{"compound": "a regular As-As bond near the interface of Al2O3 on As-terminated In0.5Ga0.5As(001)", "system": "1.2 Å into the In0.5Ga0.5As from interface 1, the upper As-terminated (001) face of In0.5Ga0.5As against Al2O3, total charge 0, reaction: among the atoms of As-As + NH3, a step that breaks As-Al, O-Al and N-H and forms As-H", "method": "r2SCAN+rVV10", "remark": "one path at one site in one model; a more direct path may be much lower; not checked against measurements", "energy of the transition state relative to the neutral site alone and NH3 in the gas [eV]": 0.73}
{"compound": "regular near-interface Si-O bond for (100)-oriented orthorhombic Hf0.5Zr0.5O2 on amorphous SiO2", "system": "0.6 Å into the amorphous SiO2 from interface 1, total charge 0, reaction: among the atoms of Si-O + NH3, a step that breaks Hf-O, Hf-O and N-H and forms Hf-O and O-H", "method": "r2SCAN+rVV10", "remark": "one path at one site in one model; a more direct path may be much lower; not checked against measurements", "energy of the transition state relative to the neutral site alone and NH3 in the gas [eV]": 0.91}
{"compound": "an O vacancy near the interface of SiO2 on the polar faces of 4H-SiC", "system": "3.5 Å into the amorphous SiO2 from interface 1, the Si face, (0001), of 4H-SiC against SiO2, total charge 0, reaction: Si-Si + NH3 → Si-NH2 + H-Si", "method": "DFT (r2SCAN)", "remark": "one path at one site in one model; the bonds that change differ from those named; more than one step, with one saddle converged; not checked against measurements", "energy of the transition state relative to the neutral site alone and NH3 in the gas [eV]": 3.14}